Calculated properties

## YRh2In (Fm-3m)
r2SCAN results
intraband plasma frequency: 3.00 eV
root-mean-square Fermi velocity: 5.09 ×10⁵ m/s
interconnect figure of merit ρλ: 32.8 ×10⁻¹⁶ Ω m²

## Mg<sub>14</sub>CuCaO<sub>16</sub> (P4/mmm)
r2SCAN results
magnetic moment per atom: 0.03 Bohr magnetons per atom

## ZrPtSr<sub>2</sub>O<sub>6</sub> (Fm-3m)
r2SCAN results
m*<sub>DOS</sub> (electrons): 4.1 m_0
N<sub>C</sub> (300 K): 2.1e+20 per cm³
energy difference between the first and second conduction bands: 0.00 eV
hole mass: 1.9 m_0
valence-band density-of-states effective mass: 10 m_0
N<sub>V</sub> (300 K): 8.2e+20 per cm³

## Zr5Ge2Te (I4/mcm)
r2SCAN results
resistivity–mean free path product along the worst axis: 29.7 ×10⁻¹⁶ Ω m²

## FeZr<sub>3</sub>Sc<sub>3</sub>Te<sub>2</sub> (P-62m)
r2SCAN results
DOS at the Fermi level: 1.03 per eV per atom

## V2CoGa (P4/mmm)
r2SCAN results
real relative permittivity (n² − k²) at 633 nm: 0.47
Im(ε) at 633 nm: 26

## HfP<sub>2</sub>O<sub>7</sub> (hafnium pyrophosphate) (Pa-3)
r2SCAN results
EFG tensor eigenvalue V<sub>zz</sub> for Hf: 0.80 ×10²¹ V/m²
hafnium electric field gradient (EFG) asymmetry parameter: 0.00
unsigned quadrupole coupling constant (QCC) of Hf: 65.1 MHz
highest NQR transition frequency for Hf: 14.0 MHz
EFG tensor eigenvalue V<sub>zz</sub> for P: 5.47 ×10²¹ V/m²
phosphorus electric field gradient (EFG) asymmetry parameter: 0.00

## AgFeV2O7 (P-1)
r2SCAN with spin–orbit coupling results
magnetocrystalline anisotropy constant: 0.037 MJ/m³
magnetocrystalline anisotropy energy: 0.033 meV per magnetic atom

## V<sub>2</sub>PuHgO<sub>8</sub> (C2/m)
HSE06 results
calculated band gap: 3.11 eV

## CoV2F9 (C2)
r2SCAN+U results
transport spin polarization P<sub>t</sub>: 100 %

## monoclinic C₄H₅CdClN₂O₃ (#14)
r2SCAN+rVV10 results
in-plane electron effective mass: 12 m_0
m*<sub>DOS</sub> (electrons): 10 m_0
N<sub>C</sub> (300 K): 8.3e+20 per cm³
energy difference between the first and second conduction bands: 0.00 eV
valence-band density-of-states effective mass: 29 m_0
N<sub>V</sub> (300 K): 3.8e+21 per cm³

## Zn<sub>3</sub>Pt<sub>2</sub>Mg<sub>2</sub> (C2/m)
r2SCAN results
lightness (L*): 79
CIELAB a* (+ red, − green): 0.00
color parameter b*: 0.00
chroma C*: 1

## Re<sub>3</sub>Tm<sub>2</sub>Si<sub>5</sub> (P4/mnc)
r2SCAN results
DOS at the Fermi level: 0.36 per eV per atom

## Ruddlesden–Popper TiPrNaO<sub>4</sub>
r2SCAN results
B/G ratio: 2.19
speed of sound (longitudinal): 6.33 km/s
shear wave velocity: 3.37 km/s
Debye sound velocity v<sub>D</sub>: 3.77 km/s
Debye temperature θ<sub>D</sub>: 477 K
κ<sub>L</sub>,min: 1.3 W/m·K

## TiOSCl<sub>6</sub> (P-1)
HSE06 results
calculated E<sub>g</sub> (direct): 3.70 eV
bandgap calculated with spin–orbit coupling (SOC): 3.63 eV

## Ga<sub>5</sub>CuMo<sub>2</sub> (Cmmm)
r2SCAN results
lightness (L*): 76
CIELAB a* (+ red, − green): -1
color parameter b*: 0.00
chroma C*: 1